Computed values

When SrAgPuS<sub>3</sub> in Cmcm is calculated with r2SCAN, the sizes of spin moments (with spin-orbit coupling, Pu) is 4.57 μB and the net spin moment (with spin-orbit coupling) is 4.84 μB per formula unit.
When Rh<sub>5</sub>Sn in Cmmm is calculated with r2SCAN, the resistivity times mean free path along worst axis is 13.4 ×10⁻¹⁶ Ω m².
We ran r2SCAN on Zr<sub>5</sub>In<sub>3</sub>S in P6<sub>3</sub>/mcm and found that its shear modulus is 70.2 GPa, its Young's modulus is 174 GPa, its Poisson ratio is 0.24, its density is 7.17 g/cm³, its hydrostatic bulk modulus is 111 GPa and its universal anisotropy index is 0.02.
We ran r2SCAN on CrFe5 in Cmmm and found that its field gradient Vzz (Cr) is 1.28 ×10²¹ V/m², its field gradient's asymmetry (Cr) is 0.61, its quadrupole coupling size (Cr) is 4.62 MHz and its highest NQR line (Cr) is 2.45 MHz.